Computed values

Compound	Symmetry	Theory	Cell volume per atom [Å³ per atom]
tetragonal CoNi₉Pt₂	P4/mmm, tetragonal	r²SCAN	11.5